Simulation summary

IrSrBaGe (R3m) by r2SCAN+rVV10 -> average Bader charge of Ba 0.96 e, average Bader charge of Sr 0.85 e, average Bader charge of Ir -1.51 e, average Bader charge of Ge -0.31 e
Ca9Fe2N8 (C2/m) by r2SCAN shifted to the HSE06 gap -> computed E_onset − Eg 0.09 eV, direct absorption edge (α = 10 μm⁻¹) 0.61 eV, direct contribution to the absorption coefficient at 589 nm 10 per μm, ideal PCE at 0.5 μm absorber thickness (direct transitions only) 4.4 %